First-principles data

Crystal; Symmetry; Case; Method; Remark; Atomic volume [Å³ per atom]
Pd₉InSn₂; P4/mmm; -; DFT (PBEsol); -; 15.7
TaZn; P4/nmm; -; PET-OMat-S (machine-learned potential); -; 17.1
TaTi₃C₂Si₂; Pmm2; -; MACE-MPA-0 (machine-learned potential); -; 13.6
La₃Ru₂Si₃; C2/m; -; r2SCAN+D3(BJ); -; 22.8
ordered Sc₀.₇₅Al₀.₂₅N; P2₁/m; -; optB88-vdW; -; 10.7
ScZn₃AlO₆; R3m; external pressure of 3 GPa; DFT (r2SCAN); -; 11.0
BaCuPSe4; I-4; -; r2SCAN0; -; 30.0
TiGaO₃; R3c; -; DFT (PBEsol); -; 10.2
Sn6CuTe2; P-62m; -; SG4; -; 25.7
Mo₂Re₂S₇Te; Pm; -; HSE06+D3(BJ); -; 17.2
LiMgLa2Ir2Si4; C222; -; PET-OMat-S (machine-learned potential); -; 18.3
TlRhS₂; R3m; -; PET-OMAD-S (machine-learned potential); -; 19.7
ordered Si₀.₅Ge₀.₅; I-4m2; -; GFN1-xTB (tight binding); doubtful: it relaxed to a cell whose proportions differ from the given one's by over 8%; 17.9
LiMgAg2Au3; C2; -; HSE12s; -; 18.8
CoCuAl₂; I4/mmm; -2% strain applied along the [110] axis; TM; -; 11.9
LaYSbP; R3m; -; PET-OMAD-S (machine-learned potential); -; 27.6